{"compound": "WMo3S3Te5", "space_group": "Pm", "system": "at 4 GPa", "method": "LDA", "harmonic mean of the directional hole effective masses [mₑ]": 1.937}